DFT results

compound, space group, system, functional, remark, result
FeGe2, P42/mnm, "neutral C interstitial, 24-atom cell", EV93, "doubtful: the moment doesn't fit the electron count, so bands are partly filled on this k-mesh", total spin magnetic moment of the cell 1.252 Bohr magnetons; maximum site-projected spin moment 0.472 Bohr magnetons
orthorhombic zinc silicon nitride, "Pna2_1, orthorhombic", "substitutional Ag impurity at the Zn site (Ag_Zn), substituted fraction x = 1/8", PBEsol, "doubtful: the moment doesn't fit the electron count, so bands are partly filled on this k-mesh", total spin magnetic moment of the cell 0.841 Bohr magnetons; maximum site-projected spin moment 0.207 Bohr magnetons
Ca3InN3, Cmcm, "neutral N interstitial, 28-atom cell", LAK, -, total spin magnetic moment of the cell 1 Bohr magnetons
TiSi3O8, "P2/m, monoclinic", "substitutional N impurity at the O site (N_O) (site 4 of 4), 12.5% N doping", r2SCAN, -, total spin magnetic moment of the cell 1 Bohr magnetons
germania (GeO2), "I-4, tetragonal", "substitutional P impurity at the O site (P_O) (site 2 of 2), substituted fraction x = 1/24", LDA, -, total spin magnetic moment of the cell 1 Bohr magnetons; maximum site-projected spin moment 0.322 Bohr magnetons
BaAl2Ti2O8, "P-3, trigonal", "neutral vacant Ti site (Va_Ti), 26-atom host supercell", r2SCAN+D3(BJ), -, total spin magnetic moment of the cell 4 Bohr magnetons; maximum site-projected spin moment 0.860 Bohr magnetons
4H-germanium, -, "substitutional vanadium dopant (site 2 of 2), substituted fraction x = 1/32", PBEsol, "doubtful: the moment doesn't fit the electron count, so bands are partly filled on this k-mesh", total spin magnetic moment of the cell 1.443 Bohr magnetons; maximum site-projected spin moment 1.410 Bohr magnetons
LiFeO3, "P1, triclinic", "neutral vacant O site (Va_O) (site 6 of 6), 30-atom host supercell", r2SCAN, not the ground state, total spin magnetic moment of the cell 18 Bohr magnetons; maximum site-projected spin moment 2.904 Bohr magnetons
phosphorus pentabromide (PBr5), "Pbcm, orthorhombic", "neutral vacant P site (Va_P), 48-atom host supercell", r2SCAN, -, total spin magnetic moment of the cell 1.001 Bohr magnetons; maximum site-projected spin moment 0.236 Bohr magnetons
rubidium hexafluorogermanate (Rb2GeF6), "P6_3mc, hexagonal", "substitutional Ba impurity at the Rb site (Ba_Rb) (site 1 of 2), substituted fraction x = 1/8", r2SCAN, doubtful: the cell isn't fully relaxed, total spin magnetic moment of the cell 1 Bohr magnetons; maximum site-projected spin moment 0.279 Bohr magnetons
Bi4Ta2O11, "P-1, triclinic", "substitutional Ru impurity at the Ta site (Ru_Ta) (site 2 of 2), substituted fraction x = 1/4", r2SCAN, -, total spin magnetic moment of the cell 3 Bohr magnetons
Ba3Hf2O7, I4/mmm, "Sc substituting for Hf, 1 in 4", HSE06, doubtful, total spin magnetic moment of the cell 1 Bohr magnetons